Simulation summary

DFT (r2SCAN) gives Si-site P (P(Si)) in Sc2SiTe (space group No. 166) (1 in 7) an energy of substitution of -2.2 eV.
hybrid DFT (HSE06) gives Pt-site Sc (Sc(Pt)) in Pt2CuAl (space group No. 123) (1 in 16) an energy of substitution of 0.6 eV.
r2SCAN+D3(BJ)-ATM gives Ge-site Bi (Bi(Ge)) in Ag2CdGeS4 (space group No. 31) (1 in 4) an energy of substitution of 1.6 eV.
PBEsol+D3(BJ) gives Ga-site Sn (Sn(Ga)) (next to 3 As and 1 P) in Ga3AlPAs3 (space group No. 25) (1 in 12) (remark: doubtful: it includes the strain energy of another functional's geometry) an energy of substitution of 1.5 eV.
BEEF-vdW predicts that Si-site As (As(Si)) in CaRh2GaSi (space group No. 107) (1 in 5) (remark: doubtful: it includes the strain energy of another functional's geometry) has an energy of substitution of 0.2 eV.
LAK predicts that Ti-site In (In(Ti)) in C15 TiCo2 (1 in 8) (remark: doubtful: it includes the strain energy of another functional's geometry) has an energy of substitution of 1.2 eV.
r2SCAN+rVV10 predicts that Al-site Hf (Hf(Al)) in WAlO4 (space group No. 12) (1 in 6) (remark: doubtful: the cell's symmetry or starting geometry may have kept it from a lower structure) has an energy of substitution of 0.4 eV.
SG4 predicts that Pb-site Bi (Bi(Pb)) (site 1 of 4) in Pb7S5Se2 (space group No. 12) (1 in 21) (remark: doubtful: it includes the strain energy of another functional's geometry) has an energy of substitution of 0.8 eV.
DFT-PBEsol predicts that Si-site Re (Re(Si)) in Heusler Co2FeSi (1 in 8) has an energy of substitution of 2.0 eV.
SCAN+rVV10 predicts that Te-site Bi (Bi(Te)) (site 2 of 3) in Mg3Cd2ZnTe6 (space group No. 115) (1 in 24) (remark: doubtful: it includes the strain energy of another functional's geometry) has an energy of substitution of 2.3 eV.
DFT (r2SCAN) gives Zr substituting for Y in YFeSi (space group P4/nmm) (1 in 8) an energy of substitution of -0.1 eV.
BEEF-vdW gives Co substituting for Fe in Fe2GaSi (space group P4/mmm) (1 in 16) (remark: doubtful: it includes the strain energy of another functional's geometry) an energy of substitution of -0.4 eV.